{"compound": "diamond (C)", "system": "substitutional Se, charge +1, 1 unpaired electron, no free-carrier scattering, 1e20 defects/cm³", "method": "r²SCAN + T-matrix and Boltzmann transport", "remark": "this method missed its lab check on dopants that give free carriers; leaves out scattering by the defect's spin or reorientation", "lattice thermal conductivity at 300 K (free paths limited by boundaries to 20 nm) [W/(m K)]": 57.4, "lattice thermal conductivity at 300 K (free paths limited by boundaries to 100 nm) [W/(m K)]": 133, "lattice thermal conductivity at 300 K (free paths limited by boundaries to 1000 nm) [W/(m K)]": 213}
{"compound": "wurtzite ZnO", "space_group": "P63mc", "system": "interstitial Na, charge +1, no free-carrier scattering, averaged over directions", "method": "PBEsol (partly with r²SCAN force constants) + T-matrix and Boltzmann transport", "remark": "the same calculation in r2SCAN missed its lab check on dopants that give free carriers; the defect's scattering is probably a little low", "lattice thermal conductivity at 300 K (1e17 defects/cm³) [W/(m K)]": 46.4, "lattice thermal conductivity at 300 K (1e18 defects/cm³) [W/(m K)]": 46.1, "lattice thermal conductivity at 300 K (1e19 defects/cm³) [W/(m K)]": 44.1, "lattice thermal conductivity at 300 K (1e20 defects/cm³) [W/(m K)]": 32.8, "lattice thermal conductivity at 300 K (1e21 defects/cm³) [W/(m K)]": 14.7}
{"compound": "monoclinic ZrO₂", "system": "As on the O site, threefold O site, charge +5, As relaxed off the site, like an interstitial beside a vacancy, no free-carrier scattering, averaged over directions", "method": "PBEsol (partly with r²SCAN force constants) + T-matrix and Boltzmann transport", "remark": "the same calculation in r2SCAN missed its lab check on dopants that give free carriers; the defect's scattering is probably a little low; the host's anharmonic force constants fit less well than usual", "lattice thermal conductivity at 300 K (1e17 defects/cm³) [W/(m K)]": 10.7, "lattice thermal conductivity at 300 K (1e18 defects/cm³) [W/(m K)]": 10.6, "lattice thermal conductivity at 300 K (1e19 defects/cm³) [W/(m K)]": 9.95, "lattice thermal conductivity at 300 K (1e20 defects/cm³) [W/(m K)]": 6.93, "lattice thermal conductivity at 300 K (1e21 defects/cm³) [W/(m K)]": 3.20}
{"compound": "zinc-blende GeSi", "system": "W on the Ge site, ordered model, charge -2, no free-carrier scattering, 1e20 defects/cm³", "method": "r²SCAN + T-matrix and Boltzmann transport", "remark": "this method missed its lab check on dopants that give free carriers; the real, disordered material conducts heat much less well", "lattice thermal conductivity at 300 K (free paths limited by boundaries to 20 nm) [W/(m K)]": 7.36, "lattice thermal conductivity at 300 K (free paths limited by boundaries to 100 nm) [W/(m K)]": 14.5, "lattice thermal conductivity at 300 K (free paths limited by boundaries to 1000 nm) [W/(m K)]": 24.7}